amorphous In-Ga oxide (In:Ga = 1:5), O atom (bonded to 3 Ga; 1.71 Å from the defect) at interstitial H (charge +1; as a hydroxyl; nearest metals Ga at 2.2 Å, Ga at 2.5 Å, In at 2.6 Å, Ga at 2.8 Å and Ga at 3.0 Å) by r²SCAN (remark: such values missed their lab check; a learned potential made the glass) -> quadrupole coupling C_Q of ¹⁷O 4.49 MHz, field-gradient asymmetry η 0.37
amorphous In-Zn oxide (In:Zn = 1:3), O atom (bonded to 1 In and 3 Zn; 3.03 Å from the defect) at an O vacancy with one H 3.2 Å away (charge -1; as H on metal; the missing O was bonded to 4 Zn; the metals nearest to the vacant site are Zn at 1.5 Å, Zn at 1.6 Å, Zn at 2.0 Å, Zn at 2.7 Å and Zn at 3.2 Å) by r²SCAN (remark: such values missed their lab check; a learned potential made the glass; it may ionize in a larger cell; metals trap two of the electrons, and in HSE06 such forms are almost never as stable as charge +1) -> quadrupole coupling C_Q of ¹⁷O -2.50 MHz, field-gradient asymmetry η 0.16
In-Ga-Zn oxide (amorphous, 2:1:3 metal atomic ratio), O atom (bonded to 1 In, 1 Ga and 2 Zn; 3.21 Å from the defect) at interstitial H (charge +1; as a hydroxyl; nearest metals Zn at 2.4 Å, Zn at 2.5 Å, In at 2.5 Å, Ga at 2.7 Å and In at 2.7 Å) by LAK on r²SCAN geometries (remark: such values missed their lab check; a learned potential made the glass; includes a lasting rearrangement of the glass) -> quadrupole coupling C_Q of ¹⁷O 1.67 MHz
amorphous In-Ga-Zn oxide (In:Ga:Zn = 2:3:1), O atom (bonded to 3 In and 1 Zn; 3.33 Å from the defect) at an O vacancy (charge 0; the missing O was bonded to 3 In; nearest metals In at 1.4 Å, In at 2.1 Å, In at 2.2 Å, Ga at 3.1 Å and Zn at 3.3 Å) by r²SCAN (remark: such values missed their lab check; a learned potential made the glass) -> quadrupole coupling C_Q of ¹⁷O -2.50 MHz, field-gradient asymmetry η 0.41